We ran HSE06 with spin-orbit coupling where it matters, averaged at 300 K, over all directions on Sr8As5Br (I-4) and found that its direction-averaged hole mass from HSE06 is 0.72 m_0.
We ran HSE06 with spin-orbit coupling where it matters, averaged at 300 K, over all directions on Be2N5H3B4F4 (R3) and found that its direction-averaged hole mass from HSE06 is 0.96 m_0.
We ran HSE06 with spin-orbit coupling where it matters, averaged at 300 K on B1 PbS (carriers: both) and found that its direction-averaged hole mass from HSE06 is 0.10 m_0. Experimentally, it has a hole mass of 0.1 m_e (halite, density-of-states).
We ran HSE06 with spin-orbit coupling where it matters, averaged at 300 K, over all directions on HfNbWO10As (P2) (carriers: holes) and found that its direction-averaged hole mass from HSE06 is 0.64 m_0.
We ran HSE06 with spin-orbit coupling where it matters, averaged at 300 K on Ti3MnPb4O12 (I4mm) (carriers: holes) (remark: without spin-orbit coupling) and found that its direction-averaged hole mass from HSE06 is 0.52 m_0.
We ran HSE06 with spin-orbit coupling where it matters, averaged at 300 K, over all directions on WAs2Te2 (R3m) and found that its direction-averaged hole mass from HSE06 is 0.52 m_0.
When SnAl2ZnN4 (I-42m) is calculated with HSE06 with spin-orbit coupling where it matters, averaged at 300 K, over all directions, the direction-averaged hole mass from HSE06 is 1.05 m_0.
We ran HSE06 with spin-orbit coupling where it matters, averaged at 300 K on K2CsAs (Fm-3m) and found that its direction-averaged hole mass from HSE06 is 1.08 m_0.